lanthanum zirconium nitride (LaZrN2) (space group Fd-3m) was studied in r²SCAN, where its optical transmission window width above the lowest-energy plasmon equals 0.22 eV, its width of the hyperbolic energy window equals 0.00 eV, its C*_ab equals 48, its CIELAB L* equals 43, its color coordinate a* equals 46 and its b* (yellowness/blueness) equals -11.
Within r²SCAN, Nb3InN (space group Cmcm) is found to have a bulk modulus K of 172 GPa.